Computed values

(100)-oriented AlInAs2 surface in #33
functional: r2SCAN
surface energy: 0.62 J/m2